Calculations on the (101) facet of tetragonal Ta3ZrC4 (space group No. 139) (terminated by ZrC over TaC and, on the other side, terminated by TaC over TaC and TaC) with r2SCAN meta-GGA yield a surface energy γ̄ (mean of top and bottom surfaces) of 2.51 J/m^2 and a mean tensile surface stress τ (in-plane average) of 2.4 N/m.
Calculations on the (0001) facet of hexagonal Ga4Ti5 (space group No. 193) (terminated by 2 Ti (out of Ti2Ga) over Ti3Ga3 and, on the other side, terminated by Ga (out of Ti2Ga) over Ti3Ga3) with r2SCAN meta-GGA yield a surface energy γ̄ (mean of top and bottom surfaces) of 1.89 J/m^2 and a mean tensile surface stress τ (in-plane average) of 1.2 N/m.
Calculations on the Ti_Al defect in α-Al2O3 (space group No. 167) with r2SCAN with HSE06 band edges yield a free-to-bound emission linewidth at 300 K (hole capture in charge state 0) of 0.79 eV.
With r2SCAN with HSE06 band edges, we obtain for the H_i defect in orthorhombic ordered Ba0.25Sr0.75O (space group No. 65) (in the growth that favours it most) a defect formation energy with EF halfway between the VBM and CBM of 0.75 eV.
Calculations on the (110) facet of monoclinic Ni5Pr2B4 (space group No. 12) (terminated by B over Ni) with r2SCAN meta-GGA yield an E_vac − EF of 3.41 eV.
Calculations on the (011) surface of BiNbO4 (space group P-1) (ending in O over O, O and Nb, from the bulk band edges) with HSE06 hybrid DFT yield a conduction band minimum below the vacuum level of 4.58 eV.
Calculations on the W_Ge defect in zincblende Ge0.5Si0.5 with r2SCAN with HSE06 band edges (remark: further charges may be stable) yield an unpaired electron count at charge 0 of 2, an unpaired electron count at charge -1 of 1 and an unpaired electron count at charge -2 of 0.00.
Calculations on triclinic Tm2Te5O13 (space group No. 2) with r2SCAN+rVV10 yield a monolayer thickness between outermost atomic centers of 10.71 Å, an interlayer spacing in the crystal of 10.40 Å and a shortest interatomic distance between layers of 2.68 Å.
With HSE06 hybrid DFT, we obtain for C hopping between interstitial positions in zincblende AlAs (-2 charge state) a barrier to long-range migration in 3D of 1.01 eV.
Calculations on C22H24La2O16 (space group P-1) with r2SCAN+rVV10 yield an energy above the convex hull of 113 meV atom⁻¹, a cohesive energy of 5.21 eV atom⁻¹ and a calculated density of 2.07 g/cm3.
With HSE06 hybrid DFT, we obtain for a nearest-neighbor W_Hf–Mg_Hf pair in monoclinic ordered Hf0.5Zr0.5O2 (space group No. 7) (an ordered alloy) (remark: some electrons of Mg_Hf–W_Hf(-6) may be the host's own; Mg_Hf–W_Hf(-6) may not be converged; some electrons of W_Hf(-4) may be the host's own) a binding energy Eb (positive means attraction) for Mg_Hf′′ + W_Hf′′′′ ⇌ (Mg_Hf-W_Hf)′′′′′′ of -0.88 eV.
Calculations on the neutral V_O defect in tetragonal MoO5P (space group No. 85) (site 2c at 0.25 0.25 0.71, O-rich) with r2SCAN+U+rVV10 yield a formation enthalpy of 3.39 eV.
Calculations on migration of the Sn vacancy in alpha-Sn (space group No. 227) (path: the easiest) with r2SCAN on a learned potential's paths yield a migration barrier of 0.09 eV.
With r2SCAN meta-GGA, we obtain for the (001) facet of orthorhombic GaAsO4 (space group No. 20) (terminated by half a layer of Ga over O, from the bulk band edges) a conduction band minimum below the vacuum level of 4.75 eV.
Calculations on the H_i defect in orthorhombic MgSrGe (space group No. 62) with r2SCAN with HSE06 band edges yield a transition level ε(0/−1) measured from the VBM of 0.01 eV and a transition level ε(0/−1) measured down from the CBM of 0.38 eV.
Calculations on triclinic C10H16Cl4CuN2 (space group No. 1) with r2SCAN+rVV10 yield an energy above the convex hull of 141 meV atom⁻¹, a cohesive energy of 4.31 eV atom⁻¹ and a calculated density of 1.72 g/cm3.
With r2SCAN+U, we obtain for the (100) surface of Ti3O5 (space group P2/c) (ending in O over O and Ti, from the bulk band edges) a conduction band minimum below the vacuum level of 4.15 eV.
Calculations on F on O's site in Ca4NiO6 (space group R-3c) (in equilibrium with the phases into which the crystal would decompose) with r2SCAN with HSE06 band edges (remark: further charges may be stable) yield a defect formation energy ΔHD,q (q = +1, EF = EV) of -0.78 eV and a defect formation energy ΔHD,q (q = 0, EF = EV) of 0.71 eV.
With r2SCAN meta-GGA, we obtain for the (103) facet of tetragonal Cu2TlS2 (space group No. 139) (terminated by Cu over S) a surface energy of 0.32 J/m^2.
With r2SCAN meta-GGA, we obtain for the (100) surface of HfZrMnRh (space group P4mm) (ending in half a plane of HfZr over MnRh) a displacement of surface hafnium atoms away from the middle of the slab of -0.17 Å and a displacement of surface zirconium atoms away from the middle of the slab of -0.14 Å.
Calculations on the (100) surface of Sc3Si (space group P42/n) (ending in Sc over Si) with r2SCAN meta-GGA yield a displacement of surface scandium atoms away from the middle of the slab of -0.10 Å.
Calculations on the Li_i defect in orthorhombic Ba2Ge (space group No. 62) with HSE06 hybrid DFT yield a transition level ε(+1/0) measured from the VBM of 0.31 eV and a transition level ε(+1/0) measured down from the CBM of 0.00 eV.
With r2SCAN meta-GGA, we obtain for the (10-11) facet of corundum-type In2O3 (terminated by O over In) a displacement of surface oxygen atoms away from the middle of the slab of -0.01 Å.
With r2SCAN with HSE06 band edges, we obtain for the Zr_Sr defect in monoclinic Zr3Sr2O8 (space group No. 12) (remark: further charges may be stable) a free-to-bound emission linewidth at 300 K (hole capture in charge state +1) of 0.65 eV.